ordered BaTe0.75S0.25 (No. 13) | r2SCAN+rVV10 | stiffness coefficient c46 11.0 GPa